formula, symmetry, measured, method, result
CsMgMnSbO6, "P-1, no. 2", -, GGA-PBEsol, magnetic moment per atom 0.00 μ_B/atom
Au3InSb2, "I4/mmm, no. 139", -, r2SCAN meta-GGA, K0 79 GPa
Ac2MgTiO6, R-3, -, HSE06 hybrid DFT, theoretical band gap 4.91 eV
Li8Al2S7, "P-1, no. 2", -, r2SCAN meta-GGA, theoretical band gap 3.85 eV
TlCuS, Pnma, -, r2SCAN+rVV10, average volume per atom 20.9 Å³/atom
VWAs4, "C2/m, no. 12", -, r2SCAN meta-GGA, formation energy per atom -0.27 eV atom⁻¹
spinel CuIn5S8, -, "Cu0.5In2.5S4 (alloy, spinel, Fd-3m): density = 4.85 g/cm³ (X-ray density)", r2SCAN meta-GGA, crystal density 4.81 g/cm3; formation energy with respect to competing phases -7 meV atom⁻¹; atomisation energy per atom 3.56 eV atom⁻¹
Ca7Mn8Si17O48, "P1, no. 1", -, r2SCAN+U, crystal density 3.49 g/cm3; formation energy with respect to competing phases 54 meV atom⁻¹